Within r²SCAN+rVV10, the (01-18) facet of Ag2Hg2SbZr15 (R-3c, No. 167) is found to have an E_vac − EF of 3.53 eV.
The (100) facet of FeGePtRu (Pmn21, No. 31) was studied in r2SCAN, where its E_vac − EF equals 4.73 eV.